Simulation summary

At the B3LYP-D4/C-PCM level, the third transition state in the aqueous cleavage of the B-N bond of B(NH2)(OH)-NHB(NH2)2 (a cluster model of boron nitride) by water (helped by H3PO4) (3 further explicit waters, etchant at 1 mol/L, associative path; at this point: H transfer) shows an interatomic distance r(B-N) for the bond to the departing group of 1.572 angstrom and an imaginary frequency magnitude of 1067 cm⁻¹.